r2SCAN gives an O atom (bonded to 2 In, 1 Ga and 1 Zn; 3.53 Å from the defect) at interstitial H (charge -1; as H on metal; nearest metals Zn at 1.6 Å, Zn at 1.7 Å, In at 3.2 Å, In at 3.4 Å and Zn at 3.4 Å) in a-InGaZnO4 at a low density of 5.53 g/cm³ (remark: such values missed their lab check; a learned potential made the glass; usually not the lowest form at this charge) an oxygen-17 quadrupolar coupling C_Q of 5.23 MHz and an asymmetry ηQ of the quadrupole coupling tensor of 0.32.